First-principles data

1. gas-phase proton-transfer reaction AlH₂(C₂H₅) + H₂ → AlH₃ + C₂H₆: ωB97X-D3(BJ) d(Al-C) for the reacting bond of reactant 1 1.95 angstrom, Mayer's bond order for the reacting aluminum-carbon bond in the first-listed reactant 1.03, Hirshfeld atomic charge on aluminum in reactant 1 0.51 e, H–H distance of the second reactant's reacting bond 0.76 angstrom, Mayer bond order of the reactive hydrogen–hydrogen bond in reactant 2 1.00
2. the gas-phase protolysis Al(C2H5)3 + PH3 → Al(C2H5)2(PH2) + C2H6: ωB97X-D3(BJ) d(Al-C) for the reacting bond of reactant 1 1.96 angstrom, Mayer's bond order for the reacting aluminum-carbon bond in the first-listed reactant 1.03, Hirshfeld atomic charge on aluminum in reactant 1 0.57 e, reacting H-P bond distance in reactant 2 1.42 angstrom, Mayer bond order of the reacting H-P bond in the second reactant 0.98
3. the transition state of the gas-phase ligand exchange PtH(CH3)2Cp + AlH3 → PtH2(CH3)Cp + AlH2(CH3), singlet path, step 1 of 2: ωB97X-D3(BJ) Al-C bond distance (bond that forms during the reaction) 2.39 angstrom, Mayer bond index of the Al-C bond that the reaction creates 0.31
4. reactant complex of the gas-phase ligand exchange TiCpCl3 + AlCl3 → TiCl4 + AlCpCl2, multiplicity: singlet: ωB97X-D3(BJ) Al-C bond distance (bond that forms during the reaction) 3.69 angstrom, Mayer bond index of the Al-C bond that the reaction creates 0.00
5. Co(CH₂CHCH₂)(CO)₃ + AlH(CH₃)₂ → CoH(CO)₃ + Al(CH₂CHCH₂)(CH₃)₂ TS (ligand exchange, gas phase), on the singlet potential energy surface: ωB97X-V r_Al–C (forming bond) 2.55 angstrom, Al–C Mayer bond order (forming bond) 0.26